First-principles data

Task: estimate the r2SCAN meta-GGA result for UCaO4 (#166).
Answer: B/G 2.31, longitudinal sound velocity vL 5.72 km/s, transverse speed of sound 3.00 km/s, average elastic wave velocity vm 3.35 km/s, T_Debye 428 K and κL,min 1.2 W m⁻¹ K⁻¹

Q: What does r2SCAN meta-GGA give for Ga3ZnMg3Ge2 (#189)?
A: The interband imaginary permittivity ε″ at 0.5 eV is 45, the interband imaginary permittivity ε″ at 0.75 eV is 25, the interband imaginary permittivity ε″ at 1 eV is 29, the interband imaginary permittivity ε″ at 1.25 eV is 36, the interband imaginary permittivity ε″ at 1.5 eV is 35 and the interband imaginary permittivity ε″ at 2 eV is 45.